DFT results

Q: What does DFT (PBEsol) give for RuRhAs2 (Pmn21)?
A: The mass per unit volume is 9.72 g/cm3, the energy above the lowest-energy combination of other phases is -17 meV atom⁻¹ and the N(EF) is 0.26 per eV per atom.

Task: estimate the DFT (r2SCAN) result for Mo2MnRu3Zn2 (Pn-3m).
Answer: mean atomic volume 14.0 Å³ per atom